DFT results

Calculations on a Zn atom (bonded to 4 O at 1.93 to 2.03 Å) in a-Ga-Zn-O (cation ratio Ga:Zn = 2:1) (defect-free, quenched sample 8) with LAK on r2SCAN geometries (remark: such values missed their lab check; a learned potential made the glass) yield a QCC C_Q for Zn-67 of 11.0 MHz.
Calculations on the gas-phase silylation SiBr4 + Si2Cl6 → SiBr3SiCl3 + SiBrCl3 with ωB97X-D3(BJ) yield a reacting Si-Br bond length in reactant 1 of 2.18 Å, a MBO of the reacting Si–Br bond in reactant 1 of 1.26, a Hirshfeld stockholder charge of the first reactant's silicon atom of 0.25 e, a length of the reacting Si–Si bond in the second reactant of 2.31 Å, a Mayer bond order for the Si-Si bond of the second reactant that undergoes reaction of 0.90 and a second reactant's Hirshfeld charge on the reaction-site silicon atom of 0.24 e.